Computed values

At the vdW-DF2 level, Au₇Cu₂In₂ in Immm, #71 (biaxially strained by +3% in the (001) plane, cell otherwise fixed) shows a density of states within about 0.4 eV of the Fermi level of 0.317 states/eV per atom. At the rVV10 level, C4H3ClN2 in P21/c shows a calculated smallest direct gap of 3.115 eV. At the r2SCAN+D4 level, C₄H₆N₄O₃Se₂ in P1̄, #2 (at the lattice parameters of C₄H₆N₄O₃S₂) shows a mean electron mass of 2.27 electron masses. According to DFT (r2SCAN), Y₃ScO₆ in R3̄, #148 ([0001] axis strained uniaxially by +4.5%) has an energy relative to the unstrained cell of 11.63 meV/atom and a uniaxial stress, positive in tension of 6.221 GPa. At the PBEsol+DMFT level, TiFeAs in P6̄2m, #189 shows a largest lasting moment of a d shell in the paramagnet of 0.517 μB, a largest instantaneous moment of a d shell of 1.796 μB and a mass enhancement of the quasiparticles of 1.526. At the HSE06+D3(BJ) level, AsOF in P2₁, #4 (remark: doubtful) shows a hole mass (harmonic mean over directions) of 1.903 m_e. According to PET-OMAD-S (machine-learned potential), KLiZnTe₂ in I4̄m2, #119 (remark: without LO-TO splitting) has a top optical phonon of 341 cm⁻¹. According to DFT (PBEsol), NbMn8Co3 in P3m1 has a volume of 11 Å³ per atom. According to PET-OMat-S (machine-learned potential), CaMn₂Sn₂ in I4/mmm, #139 (remark: not the ground state; doubtful: it relaxed to a cell whose proportions differ from the given one's by over 8%) has a bulk modulus of 38 GPa. At the SG4 level, Hf2FeIn in P4/mmm shows a volume of 18 Å³ per atom. At the r2SCAN+SOC level, MgTiAu4 in Cmmm shows a density of states within about 0.2 eV of the Fermi level of 0.334 states/eV per atom. At the DFT (LDA) level, Cd2Ge3O8 in C2/m shows a calculated band gap of 1.8 eV. According to MGGAC, SrHfP₂O₈ in P3̄, #147 has a mean electron mass of 0.74 electron masses. At the r2SCAN+rVV10 level, Ca₂LiIn₃Al₄ in P4̄m2, #115 (remark: doubtful) shows a density of states within about 0.2 eV of the Fermi level of 0.196 states/eV per atom. According to DFT (PBEsol), AgAuAl in Cmmm has a volume of 16 Å³ per atom. At the DFT (r2SCAN) level, AgCu₅P in P4/mmm, #123 (ε_biax = -1.2% in the (100) plane) shows a lattice constant c of 6.137 Å, a density of 8.270 g/cm³, a mean distance to the nearest neighbour of 2.402 Å, a shortest distance from Ag to its first shell of neighbours of 2.624 Å, a longest distance from Ag to its first shell of neighbours of 2.733 Å and a strain normal to the (100) plane of 1.439 %.